Nb4Fe4Si7 in I4/mmm by DFT-r2SCAN → net spin moment 0.0 μB/atom